At the vdW-DF3-opt2 level, epsilon-tantalum nitride [#189] shows an electronic density of states near the Fermi level (within about 0.2 eV) of 0.099 states/eV per atom.

According to DFT-PBEsol, ordered Ge3.5Si2.5C [#160] has a Θ_D (elastic) of 445.3 K.